Simulation summary

Li<sub>2</sub>YScSe<sub>4</sub> (P2/m), Va<sub>Li</sub><sup>0</sup> center (site 1 of 2), 32-atom cell, chemical potentials of the pure elements | PET-OMat-S+D3(BJ) (machine-learned potential) | formation energy 2.66 eV
Hf<sub>2</sub>ZrTiS<sub>8</sub> (P3m1), Va<sub>S</sub><sup>0</sup> center (site 8 of 8), 36-atom cell, chemical potentials of the pure elements | r2SCAN+D3(BJ) | formation energy 4.48 eV
TiPt4S3Se7 (P3m1), neutral Se vacancy (site 1 of 7), 45-atom cell, from the pure elements | r2SCAN+D3(BJ) | formation energy 1.94 eV
AgCuHgGeTe<sub>4</sub> (I-4), Ge<sub>Ag</sub><sup>0</sup> center, 32-atom cell, chemical potentials of the pure elements | r2SCAN+SOC (remark: doubtful: it includes the strain energy of another functional's geometry) | formation energy 1.54 eV
In<sub>4</sub>Ga<sub>3</sub>Sb<sub>7</sub> (I-4m2), Ga<sub>i</sub><sup>0</sup> center, 28-atom cell, chemical potentials of the pure elements | SCAN+rVV10 (remark: doubtful: it includes the strain energy of another functional's geometry) | formation energy 1.50 eV
CaPdSeO<sub>6</sub> (P312), Va<sub>O</sub><sup>0</sup> center, 27-atom cell, chemical potentials of the pure elements | r2SCAN+D3(BJ) | formation energy 2.55 eV
Sr<sub>3</sub>Cr<sub>2</sub>O<sub>8</sub> (C2), Va<sub>Sr</sub><sup>0</sup> center (10-fold site), 26-atom cell, chemical potentials of the pure elements | N12 (remark: doubtful: it includes the strain energy of another functional's geometry) | formation energy 4.39 eV
Sb<sub>4</sub>SeTe<sub>5</sub>, Va<sub>Te</sub><sup>0</sup> center (site 2 of 3) in a sheet, 20-atom cell, chemical potentials of the pure elements | r2SCAN+rVV10 (remark: doubtful: it includes the strain energy of another functional's geometry) | formation energy 1.39 eV
Ba<sub>3</sub>SnO (Imma), Va<sub>Ba</sub><sup>0</sup> center (13-fold site), 30-atom cell, chemical potentials of the pure elements | r²SCAN | formation energy 1.93 eV
Sr2CaGa2Ge2 (Immm), neutral Ca vacancy, 35-atom cell, from the pure elements | HSE (remark: doubtful: it includes the strain energy of another functional's geometry) | formation energy 2.63 eV
Pb<sub>3</sub>CdSn<sub>3</sub>Te<sub>7</sub> (P1), Va<sub>Pb</sub><sup>0</sup> center (site 2 of 3), 28-atom cell, chemical potentials of the pure elements | r²SCAN | formation energy 1.35 eV
Ga<sub>4</sub>NP<sub>2</sub>As (P-4m2), Ga<sub>As</sub><sup>0</sup> center, 32-atom cell, chemical potentials of the pure elements | PBEsol+D3(BJ) (remark: doubtful: it includes the strain energy of another functional's geometry) | formation energy 1.59 eV